Simulation summary

Q: What does hybrid DFT (HSE06) give for Cl_C in Cr23C6 (Fm-3m, cubic) (sublattice concentration 1/6)?
A: The density of states within about 0.4 eV of the Fermi level is 0.539 states/eV per atom.

Q: What does DFT-LDA give for Te_Se (next to 2 Pt and 1 Zr) in HfZr2PtSe8 (P2/m, monoclinic) (sublattice concentration 1/16) (remark: doubtful: it includes the strain energy of another functional's geometry)?
A: The substitution energy is 0.43 eV.